Simulation summary

When the recoil ejection of HfCl4 from the surface of reconstructed m-HfO₂(001) (initially bare) with 5.7 per nm² of O→2 Cl substitutions (outward-normal kick to the whole HfCl₄ group incl. shared ligands, 2 Hf-O and 3 Cl-Hf bonds to the surface, Hf 2.26 Å below the highest atom, 1.06 nm² cell, 0 K, one trajectory, 6.713 eV recoil) is calculated with r2SCAN molecular dynamics (remark: may be off, as the trajectory didn't conserve energy well), the outward normal displacement Δz of HfCl₄ at 29.04 fs is 0.55 Å, the outward normal displacement Δz of HfCl₄ at 62.04 fs is 1.03 Å, the outward normal displacement Δz of HfCl₄ at 110.04 fs is 1.52 Å, the outward normal displacement Δz of HfCl₄ at 188.04 fs is 2.01 Å, the outward normal displacement Δz of HfCl₄ at 566.03 fs is 2.51 Å and the outward normal displacement Δz of HfCl₄ at 707.02 fs is 3.00 Å.
When a Si DB backed by three O atoms near the Si₀.₅Ge₀.₅(001)/SiO₂ interface, Si₀.₅Ge₀.₅ strained to Si (3.6 Å into the amorphous SiO2 from interface 2, total charge 0, reaction: Si-Cl + H2O → Si-OH + HCl) is calculated with DFT (r2SCAN) (remark: one path at one site in one model; the reactants have a lower arrangement; only H's modes are counted, with one too many at the saddle; not checked against measurements), the vibrational zero-point term in the forward activation barrier for ¹H is -0.008 eV, the zero-point vibrational energy (ZPVE) correction to the forward barrier height, deuterium case is -0.006 eV, the zero-point contribution to the barrier of the back reaction with hydrogen is 0.100 eV, the ZPE correction to the reverse activation energy (D) is 0.070 eV, the zero-point energy contribution to ΔE of reaction, with hydrogen is -0.108 eV and the change in reaction energy due to zero-point energy, deuterated is -0.076 eV.
We ran hybrid DFT (HSE06) on interstitial oxygen near the interface between amorphous Al₂O₃ and the underlying amorphous SiO₂ (defect bonded to 1 Al and 1 Si at q = +1 and to 1 Al and 1 Si at q = -2, located in amorphous SiO₂ 0.7 Å from interface 2) (remark: one site in one model; the defect moves or rebonds away from this site; its depth differs with its charge) and found that its net spin moment of the cell at charge -2 is 0.00 Bohr magnetons, its d(O–Si), shortest bond of the O atom, q = -2 is 1.573 Å and its q_IAO(O), charge state -2 is -0.94 e.
When a substitutional Tc impurity at the Zr site in monoclinic zirconium oxide in #14 (charge -1, spin 1, about C1 symmetry, nucleus: O with 2 Zr at 2.04 to 2.13 Å and 1 Tc at 2.10 Å, 2.1 Å from the atom with the most spin) is calculated with hybrid DFT (HSE06), the ¹⁷O A_iso is 2.23 MHz, the ¹⁷O anisotropic hfi parameter (A∥ − a)/2 is -2.27 MHz, the ¹⁷O nuclear quadrupole coupling e²Qq/h is -2.92 MHz, the η is 0.29, the Voronoi atomic spin population ρ is 0.034 electrons and the s-orbital spin population in the atom's PAW sphere is -0.001 electrons.